First-principles data

Compound, Symmetry, Theory, Result
SrPdWO6, P312, r2SCAN, C11 208 GPa; C12 106 GPa; C13 66.2 GPa; C33 106 GPa; C44 40.4 GPa; C15 -13.7 GPa
Ag2In2Se3S, C2, r²SCAN+rVV10 and r²SCAN, C44 19.7 GPa; C55 10.9 GPa; C66 21.2 GPa; C15 -9.4 GPa; C25 -1.1 GPa; C35 0.9 GPa
ZnInON, Pca21, r2SCAN, C44 42.1 GPa; C55 46.3 GPa; C66 47.4 GPa
Co3VSe2S2, Cmm2, r²SCAN and HSE06, C11 64.1 GPa; C12 29.9 GPa; C13 12.8 GPa; C22 94.3 GPa; C23 22.5 GPa; C33 87.6 GPa
Ag2MgGeTe4, I-42m, r²SCAN+rVV10 and r²SCAN, C11 56.2 GPa; C12 40.7 GPa; C13 39.4 GPa; C33 55.2 GPa; C44 17.7 GPa; C66 18.6 GPa
wurtzite BeS, P63mc, r2SCAN, C11 197 GPa; C12 55.7 GPa; C13 36.4 GPa; C33 226 GPa; C44 58.1 GPa
TiVO4, Pmn21, r²SCAN+U and HSE06, C11 334 GPa; C12 120 GPa; C13 107 GPa; C22 343 GPa; C23 153 GPa; C33 196 GPa
Ba2YGaTe5, Cmc21, r²SCAN+rVV10 and r²SCAN, C11 72.2 GPa; C12 18.4 GPa; C13 26.8 GPa; C22 43.1 GPa; C23 24.3 GPa; C33 45.6 GPa
BaLuFe4O7, P21, r²SCAN+U and HSE06, C11 158 GPa; C12 110 GPa; C13 78.0 GPa; C22 183 GPa; C23 105 GPa; C33 172 GPa
MgRh2SnO6, R3, r2SCAN, C15 -2.5 GPa
Al8SiO14, Pmc21, r2SCAN, C44 65.7 GPa; C55 70.1 GPa; C66 91.6 GPa
CuAlCr4Se8, F-43m, r²SCAN and HSE06, C11 121 GPa; C12 59.8 GPa; C44 44.7 GPa